Computed values

formula	case	theory	remark	E_th (thermochemical, 0 K) [eV]
the gas-phase ion-pair formation e⁻ + RuOCl3 → RuCl3⁺ + O⁻ + e⁻	-	CCSD(T)//ωB97X-D3(BJ)	not checked against measurements; some of this molecule's thresholds have a large triples correction	12.37
gas-phase reaction e + NbOBr3 → NbOBr2 + Br⁺ + 2e	-	r2SCAN-D4//ωB97X-D3(BJ)	not checked against measurements	15.77
electron-attachment-induced fragmentation of vapor-phase AlHFCl into AlFCl⁻ and neutral H	-	CCSD(T)//ωB97X-D3(BJ)	not checked against measurements	1.43
gas-phase ion-pair formation e⁻ + Sn(vinyl)4 → Sn(vinyl)3⁺ + C2H3⁻ + e⁻	-	B2GP-PLYP-D3(BJ)//ωB97X-D3(BJ)	not checked against measurements	8.80
gas-phase dissociative ionization e⁻ + InH2Me → InH2⁺ + CH3 + 2 e⁻	-	PBE0-D3(BJ)//ωB97X-D3(BJ)	not checked against measurements	9.34
the gas-phase dissociative electron attachment e⁻ + VEtCl3 → VCl3 + C2H5⁻	-	ωB97M-V//ωB97X-D3(BJ)	not checked against measurements	1.83
gas-phase reaction e + WF4Cl → WF4 + Cl⁺ + 2e	-	r2SCAN-D4//ωB97X-D3(BJ)	not checked against measurements	16.52
gas-phase reaction e + C6F6 → C6F5 + F⁺ + 2e	parent molecule: hexafluorobenzene	ωB97M-V//ωB97X-D3(BJ)	-	22.73
electron ionization of gaseous VI with loss of a neutral iodine atom to leave V⁺ + 2e⁻	-	ωB97M-V//ωB97X-D3(BJ)	not checked against measurements; includes a large, rough spin-orbit shift	9.52
gas-phase dissociative ionization e⁻ + Mo(NtBu)Me → Mo(NtBu) + CH3⁺ + 2 e⁻	-	ωB97M-V//ωB97X-D3(BJ)	not checked against measurements; a ground state's spin is unsure	12.59
the gas-phase dissociative electron attachment e⁻ + SiF2Cl → SiF2 + Cl⁻	-	PBE0-D3(BJ)//ωB97X-D3(BJ)	not checked against measurements	-0.72
gas-phase dissociative ionization e⁻ + Sn(acac) → Sn + acac⁺ (rearranged) + 2 e⁻	acac: acetylacetonato	CCSD(T)//ωB97X-D3(BJ)	not checked against measurements; an atom's spin-orbit lowering may be too small	11.92
polar dissociation of an isolated AlCl2Br molecule to AlCl2⁺ and Br⁻ by electron impact	-	r2SCAN-D4//ωB97X-D3(BJ)	not checked against measurements	8.82
dissociative electron capture by gaseous ReOBr to give ReBr + O⁻	-	ωB97M-V//ωB97X-D3(BJ)	not checked against measurements; includes a large, rough spin-orbit shift; a ground state's spin is unsure	5.26
gas-phase dissociative ionization e⁻ + AlCl2(OtBu) → AlCl2 + OtBu⁺ (rearranged) + 2 e⁻	-	PBE0-D3(BJ)//ωB97X-D3(BJ)	not checked against measurements	10.58
gas-phase ion-pair formation e⁻ + AlH2Et → AlHEt⁺ + H⁻ + e⁻	-	PBE0-D3(BJ)//ωB97X-D3(BJ)	not checked against measurements	9.38